In-Ga-O in the amorphous phase (In:Ga at. ratio 3:1), O atom (neighbours Ga at 1.89 Å (which has 4 O), In at 2.12 Å (5 O), In at 2.35 Å (7 O), In at 2.48 Å (6 O); 2.51 Å from the defect) at interstitial H (charge -1; as H on metal; nearest metals In at 1.8 Å, In at 1.9 Å, Ga at 2.8 Å, Ga at 3.2 Å and In at 3.5 Å); HSE06 on r2SCAN geometries (remark: such values missed their lab check; a learned potential made the glass; usually not the lowest form at this charge); ¹⁷O C_Q: 3.11 MHz; η (EFG): 0.52
InGaZnO₄ (amorphous, low density, 5.53 g/cm³), O atom (bonded to 2 In and 2 Zn; 3.62 Å from the defect) at an O vacancy holding one H (charge +1; as H on metal; the missing O was bonded to 1 Ga and 2 Zn; nearest metals Ga at 1.7 Å, Zn at 1.8 Å, Zn at 2.4 Å, Zn at 3.3 Å and Zn at 3.4 Å); HSE06 on r2SCAN geometries (remark: such values missed their lab check; a learned potential made the glass); ¹⁷O C_Q: 1.33 MHz
amorphous oxide with a metal composition of In:Ga:Zn = 2:1:1, O atom (bonded to 2 In, 1 Ga and 1 Zn; 3.42 Å from the defect) at an O vacancy (charge 0; the missing O was bonded to 2 In, 1 Ga and 1 Zn; nearest metals Zn at 1.4 Å, In at 2.3 Å, In at 2.4 Å, Ga at 2.4 Å and Zn at 3.5 Å); HSE06 on r2SCAN geometries (remark: such values missed their lab check; a learned potential made the glass; it may ionize in a larger cell); ¹⁷O C_Q: -2.51 MHz
amorphous oxide with a metal composition of In:Ga:Zn = 3:2:1, O atom (bonded to 3 In and 1 Ga at 1.92 to 2.44 Å), pristine, quenched model 1; LAK on r2SCAN geometries (remark: such values missed their lab check; a learned potential made the glass); ¹⁷O C_Q: 2.91 MHz